Simulation summary

## CuCl2 [Pbam]
a learned potential, harmonic, on a structure that the potential relaxed and DFT didn't results
lowest optical phonon at Γ (negative if imaginary) by a learned potential: -6 cm⁻¹
highest phonon at Γ without the LO shift by a learned potential: 340 cm⁻¹
lowest phonon among the waves that double the cell (negative if imaginary) by a learned potential: -11 cm⁻¹
most imaginary phonon (negative, or 0 if there is none) by a learned potential: -11 cm⁻¹
top of the phonon spectrum by a learned potential: 350 cm⁻¹